DFT results

* non-crystalline Si2N2O, reaction Si-O + H2O → Si-OH + H-O of one molecule with one Si-O bond, attack on Si bonded to 3 O and 1 N, cleaving one 1.63 Å bond to O that bridges 2 Si at 122°, site chosen for low TS energy: r2SCAN+rVV10 (remark: a learned potential made the glass) ZPE correction to the energy of the reactant complex (relative to the isolated molecule and pristine glass) 0.12 eV
* a-SiN:H with 20 at.% H (Si44N62H26 model), reaction Si-H + H2 → Si-H + H2 of one molecule with one Si-H bond, at one 1.48 Å Si–H bond selected for a low transition-state energy, attacked Si coordinated by 1 H and 3 N, leaving H by 1 Si: r2SCAN+rVV10 (remark: the glass is a bond-switching model) ZPE correction to the energy of the reactant complex (relative to the isolated molecule and pristine glass) 0.04 eV
* non-crystalline CaMgSi2O6, reaction Ca-O + H2O → Ca-OH + H-O of one molecule with one Ca-O bond, at one 2.45 Å bond picked for a low transition state and for a low product, with the attacked Ca bonded to 5 O, and the leaving O to 1 Si, 1 Mg and 1 Ca at angles of 98° and 137° to the bond: r2SCAN+rVV10 (remark: a learned potential made the glass; other bonds change too) ZPE correction to the energy of the reactant complex (relative to the isolated molecule and pristine glass) 0.09 eV, ΔZPE of reaction (vs. free molecule + bare glass) 0.13 eV
* carbon-doped oxide (SiCOH) with two CH3 for every three Si (amorphous Si27C18O45H54 model), reaction Si-CH3 + H2 → Si-H + CH4 of one molecule with one Si-CH3 bond, scission of one 1.84 Å bond chosen for its low-energy product, with 3 O and 1 C around the attacked silicon and 3 H and 1 Si around the leaving carbon, whose other bonds lie 107°, 112° and 113° from it: r2SCAN+rVV10 (remark: the glass is a bond-switching model) ZPE correction to the energy of the reactant complex (relative to the isolated molecule and pristine glass) 0.06 eV, ZPE-corrected minus uncorrected reaction energy (relative to the free gas and the empty glass, by-product released to the gas phase) 0.16 eV
* Si30C10O55H30 supercell representing OSG (SiCOH) with 1 terminal methyl per 3 Si, reaction Si-O + HF → Si-F + H-O of one molecule with one Si-O bond, attack on Si bonded to 3 O and 1 C, cleaving one 1.64 Å bond to O that bridges 2 Si at 124°, site chosen for low TS energy: r2SCAN+rVV10 (remark: the glass is a bond-switching model) ZPE correction to the energy of the reactant complex (relative to the isolated molecule and pristine glass) 0.07 eV, ZPE(TS) − ZPE(free gas) − ZPE(empty glass) 0.00 eV, ΔZPE of reaction (vs. free molecule + bare glass) 0.09 eV
* a-SiOCN (11 at.% H, Si40O40N18C10H14 supercell), reaction Si-C + H2O → Si-OH + H-C of one molecule with one Si-C bond, attack at the Si of one SiO3C1 unit, 1.98 Å bond picked for low saddle-point energy, leaving C attached to 2 H and 2 Si at 101°, 102° and 140° to this bond: r2SCAN+rVV10 (remark: the glass is a bond-switching model) ZPE correction to the energy of the reactant complex (relative to the isolated molecule and pristine glass) 0.13 eV, ZPE(TS) − ZPE(free gas) − ZPE(empty glass) 0.00 eV, ΔZPE of reaction (vs. free molecule + bare glass) 0.10 eV
* organosilicate glass (SiCOH) with one methyl group to each Si (modelled as Si22C22O33H66), reaction Si-O + HF → Si-F + H-O of one molecule with one Si-O bond, at one 1.62 Å bond picked as typical, with the attacked Si bonded to 3 O and 1 C, and the leaving O to 2 Si at an angle of 150° to the bond: r2SCAN+rVV10 (remark: the glass is a bond-switching model) ZPE correction to the energy of the reactant complex (relative to the isolated molecule and pristine glass) 0.07 eV, ZPE(TS) − ZPE(free gas) − ZPE(empty glass) 0.03 eV, ΔZPE of reaction (vs. free molecule + bare glass) 0.10 eV
* phosphosilicate glass (PSG) with P:Si = 1:8 (Si32P4O74 model), reaction Si-O + HCl → Si-Cl + H-O of one molecule with one Si-O bond, single typical site: bond length 1.62 Å, Si under attack with 4 O neighbors, departing O with 2 Si neighbors and a bond angle of 141°: r2SCAN+rVV10 (remark: the glass is a bond-switching model) ZPE correction to the energy of the reactant complex (relative to the isolated molecule and pristine glass) 0.06 eV
* hydrogenated amorphous silicon carbide (SiC:H) with 42% H (modelled as Si40C44H60), reaction Si-Si + HCl → Si-Cl + H-Si of one molecule with one Si-Si bond, at one 2.39 Å bond picked as typical, with the attacked Si bonded to 2 C and 2 Si, and the leaving Si to 1 H, 2 C and 1 Si at angles of 98°, 116° and 116° to the bond: r2SCAN+rVV10 (remark: the glass is a bond-switching model) ZPE correction to the energy of the reactant complex (relative to the isolated molecule and pristine glass) 0.05 eV, ZPE(TS) − ZPE(free gas) − ZPE(empty glass) -0.03 eV, ΔZPE of reaction (vs. free molecule + bare glass) 0.10 eV
* non-crystalline HfO2, reaction Hf-O + CH3OH → Hf-OCH3 + H-O of one molecule with one Hf-O bond, scission of a representative 2.2 Å bond, with 8 O around the attacked hafnium and 3 Hf around the leaving oxygen, whose other bonds lie 103° and 144° from it: r2SCAN+rVV10 (remark: a learned potential made the glass; other bonds change too) ZPE correction to the energy of the reactant complex (relative to the isolated molecule and pristine glass) 0.17 eV
* Si36N22C28H54 model of a-SiCN:H at 39 at% H, reaction Si-H + HBr → Si-Br + H2 of one molecule with one Si-H bond, attack at Si bearing 1 H and 3 N, leaving H attached to 1 Si, at one 1.49 Å bond selected for a low-energy product: r2SCAN+rVV10 (remark: the glass is a bond-switching model) ZPE correction to the energy of the reactant complex (relative to the isolated molecule and pristine glass) 0.04 eV, ZPE-corrected minus uncorrected reaction energy (relative to the free gas and the empty glass, by-product released to the gas phase) -0.10 eV
* non-crystalline Al2O3, reaction Al-O + H2O → Al-OH + H-O of one molecule with one Al-O bond, scission of a representative 1.78 Å bond, with 5 O around the attacked aluminum and 3 Al around the leaving oxygen, whose other bonds lie 129° and 136° from it: r2SCAN+rVV10 (remark: a learned potential made the glass; other bonds change too) ZPE correction to the energy of the reactant complex (relative to the isolated molecule and pristine glass) 0.15 eV